Calculated properties

| crystal | symmetry | functional | result |
|---|---|---|---|
| orthorhombic Ho2Ni2Al | No. 71 | DFT-r2SCAN | quadrupole coupling size (Al) 7.21 MHz; highest NQR line (Al) 2.04 MHz |
| RuIrTe4 | P2/m | DFT-r2SCAN | interband ε2 (3 eV) 20; interband ε2 (5 eV) 9.4 |
| ScZrRuRh | F-43m | DFT-r2SCAN | energy of formation -0.86 eV/atom |
| cubic Ta6IrSb | No. 200 | DFT-r2SCAN | bulk modulus 223 GPa |
| In2SnSe5 | P1 | r2SCAN+rVV10 | energy above hull 112 meV/atom; cohesive energy 3.26 eV/atom; density 4.83 g/cm³; formation energy with spin-orbit coupling -0.474 eV/atom |
| orthorhombic Ag3Sn | No. 44 | DFT-r2SCAN | elastic constant (C44) 26.6 GPa; elastic constant (C55) 22.4 GPa; elastic constant (C66) 27.4 GPa |
| Ti3Te5 | P-1 | r2SCAN+rVV10 | mean Bader charge (Ti) 1.42 e; mean Bader charge (Te) -0.85 e |
| YZn4Ga3 | P4/mmm | DFT-r2SCAN | states at the Fermi level per eV per atom of its element (Y 4d) 0.42; states at the Fermi level per eV per atom of its element (Zn 3d) 0.010; states at the Fermi level per eV per atom of its element (Ga 4s) 0.030; states at the Fermi level per eV per atom of its element (Ga 4p) 0.27 |